First-principles data

Compound; Symmetry; Functional; Volume per atom [Å^3/atom]
AgCuAs2Se2; Pmn21; PBE+D3(BJ); 23.4